Simulation summary

A two-dimensional crystal of monoclinic ordered InTe0.125S0.25Se0.625 (#6) (1 layer thick) was studied in rVV10 (remark: doubtful), where its ionisation energy equals 5.91 eV.
rhombohedral Hf2Ta3Nb2C7 (#166) was studied in DFT-PBEsol, where its elastic tensor component C33 equals 554.8 GPa, its elastic tensor component C44 equals 255.8 GPa and its polycrystalline Poisson's ratio ν (Hill average) equals 0.213.
A neutral Te interstitial (Te_i) in hexagonal HfTe2 (#186) (24-atom supercell) was studied in HSE06+D3(BJ), where its D(E) averaged from about 0.4 eV below to about 0.4 eV above EF equals 0.310 states/eV per atom.
Within rev-vdW-DF2, a neutral Sn-on-Ir antisite (Sn_Ir) in hexagonal Sc3Ir2CoSn3 (#189) (27-atom supercell, elemental reference states) (remark: doubtful: it includes the strain energy of another functional's geometry) is found to have an energy of formation of 1.20 eV.
Within DFT-r2SCAN, YB2C2 (I4/mcm) is found to have a formation enthalpy of -0.58 eV per atom.
trigonal NaCuBrI (#156) was studied in DFT-HSE06, where its calculated electronic band gap equals 2.87 eV.
Within DFT-HSE06, hexagonal ordered MnAs0.5Sb0.5 (#187) is found to have a D(E) averaged from about 0.2 eV below to about 0.2 eV above EF of 0.247 states/eV per atom, a spin polarization near EF of 59.44 % and a highest spin magnetic moment among all atomic sites of 4.240 μ_B.
Within optPBE-vdW, Zn incorporated on the Cr sublattice (Zn_Cr) in rhombohedral Na3CrH6 (#148) (site fraction 1/7) (remark: doubtful: it includes the strain energy of another functional's geometry) is found to have an energy of substitution of 2.42 eV.
A neutral C vacancy (V_C) (next to 3 Si and 1 Sn) in triclinic Sn2Si4C3Ge3 (#1) (24-atom supercell, elemental reference states) was studied in DFT-r2SCAN, where its energy of formation equals 0.38 eV.
orthorhombic MnCo2Ru3 (#38) was studied in SevenNet-l3i5 (machine-learned potential), where its aggregate shear-wave velocity VS equals 2.782 km/s and its θD from elastic constants equals 396.9 K.
Within r2SCAN-L, Ge incorporated on the Ga sublattice (Ge_Ga) in monoclinic ordered AgGaS1.5Te0.5 (#5) (site fraction 1/8) (remark: doubtful: it includes the strain energy of another functional's geometry) is found to have an energy of substitution of 1.86 eV.
Within rev-vdW-DF2, monoclinic Bi4SeS2 (#12) is found to have a D(E) averaged from about 0.4 eV below to about 0.4 eV above EF of 0.210 states/eV per atom and an alloy formation enthalpy from the R-3m parent compounds Bi4Se3 and Bi4S3 of 11.13 meV per atom.